{"formula": "the product complex of the gas-phase ligand exchange InF3 + Si2H6 → InHF2 + SiH3SiH2F", "case": "singlet", "xc": "ωB97X-D3(BJ)", "silicon–fluorine distance for the bond that the reaction forms [Å]": 1.68, "bond order (Mayer) of the Si–F bond formed on going from reactants to products": 0.82}